With DFT (PBEsol), we obtain for Sb_Pt in PtSeTe (P3m1) (11.1% Sb) a unit-cell parameter a of 3.934 angstrom, a c-axis length of 5.019 angstrom, a mean dopant–neighbour distance over the 6 closest atoms of 2.832 angstrom and a volume change per atom of 2.784 %.
Calculations on CdZn2Te3 (Cm) with DFT (PBE) yield a unit-cell parameter a of 16.61 angstrom, a unit cell dimension b of 4.462 angstrom and a c-axis length of 10.68 angstrom.
Calculations on CrMnO4 (P2_1/m) with DFT (PBEsol) yield a unit-cell parameter a of 4.626 angstrom, a unit cell dimension b of 2.871 angstrom, a c-axis length of 9.119 angstrom and a lattice parameter β (conventional cell) of 91.42 degrees.
With DFT (PBE), we obtain for In substituting for Sn (site 2 of 2) in AgCuNiSn (Pmm2) (25% In) a unit-cell parameter a of 4.439 angstrom, a unit cell dimension b of 5.473 angstrom, a c-axis length of 5.135 angstrom, a mean dopant–neighbour distance over the 12 closest atoms of 2.824 angstrom and a volume change per atom of -0.125 %.